PBEsol gives Ag at the Σ7 (111) twist grain boundary in fcc Cu (0.86 solute atoms per nm²) (remark: the same calculation in r2SCAN missed its lab check) a segregation energy at the most favorable segregation site, referenced to the lowest-energy bulk Cu site (negative means segregation is favorable) of -0.16 eV.